According to GGA-PBEsol, Pb2HfTiO6 (space group P4/mmm, no. 123) has a formation enthalpy of -2.42 eV/atom. At the r²SCAN level, MoAl5 (space group P6322) shows a DOS within ~0.4 eV of E_F of 0.184 states/eV per atom.